Pt adatom on a freestanding 2H-WSe2 monolayer / HSE06 (remark: not checked against measurements) / binding energy of the free neutral atom to the sheet (positive if bound) 1.94 eV